DFT results

| Compound | Symmetry | System | Theory | Result |
|---|---|---|---|---|
| La4GeSbTe2 | P2/m | wavelength: 633, thickness: 10 | PBEsol | plasma energy (minimum over polarisation directions) 3.01 eV; plasma frequency anisotropy ω_p,mid/ω_p,max along the principal axes 0.99; spectral width of the transparent region above the lowest plasmon frequency 0.00 eV; optical reflectance for 633 nm light 35 %; localised surface plasmon Q factor (−ε_1/ε_2) for 633 nm light 0.00; L* value 67 |
| SmKB12 | Fm-3m | wavelength: 633, thickness: 10 | PBEsol | plasma energy (minimum over polarisation directions) 2.22 eV; plasma frequency anisotropy ω_p,mid/ω_p,max along the principal axes 1; spectral width of the transparent region above the lowest plasmon frequency 0.99 eV; optical reflectance for 633 nm light 34 %; localised surface plasmon Q factor (−ε_1/ε_2) for 633 nm light 0.00; L* value 65 |
| MnCu4Te4 | C2/m | wavelength: 633, thickness: 10 | r2SCAN | plasma energy (minimum over polarisation directions) 2.60 eV; plasma frequency anisotropy ω_p,mid/ω_p,max along the principal axes 0.89; optical reflectance for 633 nm light 30 %; localised surface plasmon Q factor (−ε_1/ε_2) for 633 nm light 0.00; L* value 63; CIELAB red–green component 0.00 |
| V3Sr4O10 | I4/mmm | wavelength: 633, thickness: 10 | r²SCAN+U | plasma energy (minimum over polarisation directions) 0.01 eV; plasma frequency anisotropy ω_p,mid/ω_p,max along the principal axes 0.24; spectral width of the transparent region above the lowest plasmon frequency 1.47 eV; optical reflectance for 633 nm light 15 %; localised surface plasmon Q factor (−ε_1/ε_2) for 633 nm light 0.00; L* value 48 |
| Nb3Sr4O10 | Pbca | wavelength: 633, thickness: 10 | r2SCAN | plasma energy (minimum over polarisation directions) 1.22 eV; plasma frequency anisotropy ω_p,mid/ω_p,max along the principal axes 1; spectral width of the transparent region above the lowest plasmon frequency 2.73 eV; optical reflectance for 633 nm light 60 %; localised surface plasmon Q factor (−ε_1/ε_2) for 633 nm light 1.48; L* value 35 |
| Cu4NiHo | P-6m2 | wavelength: 555, thickness: 200 | PBEsol | plasma energy (minimum over polarisation directions) 3.99 eV; plasma frequency anisotropy ω_p,mid/ω_p,max along the principal axes 0.69; optical reflectance for 555 nm light 63 %; localised surface plasmon Q factor (−ε_1/ε_2) for 555 nm light 0.49; L* value 83; CIELAB red–green component -4 |
| VTiCrTe4 | Cm | wavelength: 633, thickness: 10 | r2SCAN | plasma energy (minimum over polarisation directions) 0.86 eV; plasma frequency anisotropy ω_p,mid/ω_p,max along the principal axes 0.77; optical reflectance for 633 nm light 36 %; localised surface plasmon Q factor (−ε_1/ε_2) for 633 nm light 0.00; L* value 67; CIELAB red–green component -1 |
| CuCa3ON2 | P4/mmm | - | r2SCAN | plasma energy (minimum over polarisation directions) 1.24 eV; plasma frequency anisotropy ω_p,mid/ω_p,max along the principal axes 1; solar-weighted absorptance of a planar surface 67 %; localised surface plasmon Q factor (−ε_1/ε_2) for 1550 nm light 1.86; optical reflectance for 1550 nm light 75 %; ΔR between polarizations at 1550 nm 55 points |
| NbVCo | Cmcm | wavelength: 555, thickness: 200 | r2SCAN | plasma energy (minimum over polarisation directions) 1.91 eV; plasma frequency anisotropy ω_p,mid/ω_p,max along the principal axes 0.88; optical reflectance for 555 nm light 60 %; localised surface plasmon Q factor (−ε_1/ε_2) for 555 nm light 0.00; L* value 81.9; CIELAB red–green component 1 |
| hafnium nitride | P6_3/mmc | - | r2SCAN | plasma energy (minimum over polarisation directions) 2.10 eV; plasma frequency anisotropy ω_p,mid/ω_p,max along the principal axes 0.64; solar-weighted absorptance of a planar surface 41 %; visible light transmission (VLT) at 10 nm film thickness 23 %; localised surface plasmon Q factor (−ε_1/ε_2) for 633 nm light 0.26; optical reflectance for 633 nm light 70 % |
| NiAs-type palladium monotelluride | - | wavelength: 633, thickness: 10 | PBEsol | plasma energy (minimum over polarisation directions) 5.40 eV; plasma frequency anisotropy ω_p,mid/ω_p,max along the principal axes 0.78; optical reflectance for 633 nm light 74 %; localised surface plasmon Q factor (−ε_1/ε_2) for 633 nm light 1.04; L* value 90; CIELAB red–green component -7 |
| Ru2Ba3O7 | I4/mmm | - | r2SCAN | plasma energy (minimum over polarisation directions) 0.18 eV; plasma frequency anisotropy ω_p,mid/ω_p,max along the principal axes 1; solar-weighted absorptance of a planar surface 67 %; visible light transmission (VLT) at 10 nm film thickness 86 %; localised surface plasmon Q factor (−ε_1/ε_2) for 633 nm light 0.00; optical reflectance for 633 nm light 11 % |
| AgAuZn2 | Fm-3m | wavelength: 633, thickness: 10 | r2SCAN | plasma energy (minimum over polarisation directions) 9.30 eV; plasma frequency anisotropy ω_p,mid/ω_p,max along the principal axes 1; optical reflectance for 633 nm light 93 %; localised surface plasmon Q factor (−ε_1/ε_2) for 633 nm light 7.08; L* value 84; CIELAB red–green component 24 |
| L10-ordered GaMn | - | wavelength: 633, thickness: 10 | r2SCAN | plasma energy (minimum over polarisation directions) 5.56 eV; plasma frequency anisotropy ω_p,mid/ω_p,max along the principal axes 0.81; optical reflectance for 633 nm light 50 %; localised surface plasmon Q factor (−ε_1/ε_2) for 633 nm light 0.00; L* value 77; CIELAB red–green component -2 |
| Ta3Mg5N8 | R-3m | - | r2SCAN | plasma energy (minimum over polarisation directions) 2.70 eV; plasma frequency anisotropy ω_p,mid/ω_p,max along the principal axes 1; solar-weighted absorptance of a planar surface 69 %; visible light transmission (VLT) at 10 nm film thickness 78 %; localised surface plasmon Q factor (−ε_1/ε_2) for 633 nm light 0.00; optical reflectance for 633 nm light 17 % |
| Rh3Y2Ge | R-3m | wavelength: 1240, thickness: 10 | r2SCAN | plasma energy (minimum over polarisation directions) 3.47 eV; plasma frequency anisotropy ω_p,mid/ω_p,max along the principal axes 0.61; optical reflectance for 1240 nm light 61 %; localised surface plasmon Q factor (−ε_1/ε_2) for 1240 nm light 0.00; L* value 81; CIELAB red–green component 0.00 |
| MgCu4Sn-type Ni4MgY | - | wavelength: 800, thickness: 10 | PBEsol | plasma energy (minimum over polarisation directions) 3.54 eV; plasma frequency anisotropy ω_p,mid/ω_p,max along the principal axes 1; optical reflectance for 800 nm light 68 %; localised surface plasmon Q factor (−ε_1/ε_2) for 800 nm light 0.36; L* value 81; CIELAB red–green component 2 |
| Al4Fe5Si | C2/m | wavelength: 633, thickness: 10 | r2SCAN | plasma energy (minimum over polarisation directions) 2.84 eV; plasma frequency anisotropy ω_p,mid/ω_p,max along the principal axes 0.99; optical reflectance for 633 nm light 49 %; localised surface plasmon Q factor (−ε_1/ε_2) for 633 nm light 0.00; L* value 74; CIELAB red–green component 0.00 |
| YBi12O20 | I23 | - | r2SCAN | plasma energy (minimum over polarisation directions) 1.17 eV; plasma frequency anisotropy ω_p,mid/ω_p,max along the principal axes 1; solar-weighted absorptance of a planar surface 83 %; visible light transmission (VLT) at 10 nm film thickness 89 %; localised surface plasmon Q factor (−ε_1/ε_2) for 633 nm light 0.00; optical reflectance for 633 nm light 17 % |
| Y6TaO12 | R-3 | - | r²SCAN+rVV10 | plasma energy (minimum over polarisation directions) 0.53 eV; plasma frequency anisotropy ω_p,mid/ω_p,max along the principal axes 1; solar-weighted absorptance of a planar surface 88 %; visible light transmission (VLT) at 10 nm film thickness 95 %; localised surface plasmon Q factor (−ε_1/ε_2) for 1064 nm light 0.00; optical reflectance for 1064 nm light 8 % |
| Ta12Na3O31 | Pm | - | r2SCAN | plasma energy (minimum over polarisation directions) 0.00 eV; plasma frequency anisotropy ω_p,mid/ω_p,max along the principal axes 0.00; solar-weighted absorptance of a planar surface 84 %; visible light transmission (VLT) at 10 nm film thickness 94 %; localised surface plasmon Q factor (−ε_1/ε_2) for 633 nm light 0.00; optical reflectance for 633 nm light 14 % |
| PdNiTe | Pnma | - | r2SCAN | plasma energy (minimum over polarisation directions) 3.18 eV; plasma frequency anisotropy ω_p,mid/ω_p,max along the principal axes 0.73 |
| WNb2TaS8 | Imm2 | - | r2SCAN | plasma energy (minimum over polarisation directions) 0.51 eV; plasma frequency anisotropy ω_p,mid/ω_p,max along the principal axes 0.89; solar-weighted absorptance of a planar surface 69 %; visible light transmission (VLT) at 10 nm film thickness 64 %; localised surface plasmon Q factor (−ε_1/ε_2) for 633 nm light 0.00; optical reflectance for 633 nm light 25 % |
| CrSr3S5 | P6_3/mcm | - | r2SCAN | plasma energy (minimum over polarisation directions) 0.05 eV; plasma frequency anisotropy ω_p,mid/ω_p,max along the principal axes 0.01; solar-weighted absorptance of a planar surface 70 %; visible light transmission (VLT) at 10 nm film thickness 77 %; localised surface plasmon Q factor (−ε_1/ε_2) for 633 nm light 0.00; optical reflectance for 633 nm light 17 % |
| AlFe5Mn2 | I4/mmm | wavelength: 633, thickness: 10 | r2SCAN | plasma energy (minimum over polarisation directions) 2.17 eV; plasma frequency anisotropy ω_p,mid/ω_p,max along the principal axes 1; optical reflectance for 633 nm light 65 %; localised surface plasmon Q factor (−ε_1/ε_2) for 633 nm light 0.20; L* value 84; CIELAB red–green component -1 |
| CaUPt2Ge2 | Pmn21 | wavelength: 633, thickness: 10 | r2SCAN | plasma energy (minimum over polarisation directions) 1.28 eV; plasma frequency anisotropy ω_p,mid/ω_p,max along the principal axes 0.83; localised surface plasmon Q factor (−ε_1/ε_2) for 633 nm light 0.00; hyperbolic window width ΔE 0.00 eV |
| C1b PtMnSb | - | - | r2SCAN | plasma energy (minimum over polarisation directions) 5.29 eV; plasma frequency anisotropy ω_p,mid/ω_p,max along the principal axes 1; solar-weighted absorptance of a planar surface 50 %; visible light transmission (VLT) at 10 nm film thickness 46 %; localised surface plasmon Q factor (−ε_1/ε_2) for 633 nm light 0.00; optical reflectance for 633 nm light 25 % |
| AlTc2 | I4/mmm | wavelength: 350, thickness: 10 | PBEsol | plasma energy (minimum over polarisation directions) 4.31 eV; plasma frequency anisotropy ω_p,mid/ω_p,max along the principal axes 1; optical reflectance for 350 nm light 67 %; localised surface plasmon Q factor (−ε_1/ε_2) for 350 nm light 0.40; L* value 80; CIELAB red–green component 1 |
| Sc8C3OS4 | R-3m | wavelength: 633, thickness: 10 | PBEsol | plasma energy (minimum over polarisation directions) 3.52 eV; plasma frequency anisotropy ω_p,mid/ω_p,max along the principal axes 1; spectral width of the transparent region above the lowest plasmon frequency 0.07 eV; optical reflectance for 633 nm light 36 %; localised surface plasmon Q factor (−ε_1/ε_2) for 633 nm light 0.00; L* value 66 |
| Sc3Se3S | I4132 | - | r2SCAN | plasma energy (minimum over polarisation directions) 2.74 eV; plasma frequency anisotropy ω_p,mid/ω_p,max along the principal axes 1; solar-weighted absorptance of a planar surface 69 %; visible light transmission (VLT) at 10 nm film thickness 57 %; localised surface plasmon Q factor (−ε_1/ε_2) for 633 nm light 0.00; optical reflectance for 633 nm light 23 % |
| Cu2As | P4/nmm | - | r²SCAN+rVV10 | plasma energy (minimum over polarisation directions) 5.39 eV; plasma frequency anisotropy ω_p,mid/ω_p,max along the principal axes 1; solar-weighted absorptance of a planar surface 38 %; visible light transmission (VLT) at 10 nm film thickness 47 %; localised surface plasmon Q factor (−ε_1/ε_2) for 633 nm light 0.14; optical reflectance for 633 nm light 51 % |
| Sc2BiO2 | I4/mmm | - | r2SCAN | plasma energy (minimum over polarisation directions) 0.39 eV; plasma frequency anisotropy ω_p,mid/ω_p,max along the principal axes 1; solar-weighted absorptance of a planar surface 50 %; visible light transmission (VLT) at 20 nm film thickness 35 % |